Computed values

With r2SCAN, we obtain for Pd2Ag3Au6 (space group C2/m) an atomic volume of 16.9 Å³ per atom.
With r2SCAN, we obtain for ordered YAuGe0.5Si0.5 (space group P3m1) a ρλ along the worst axis of 67.9 ×10⁻¹⁶ Ω m².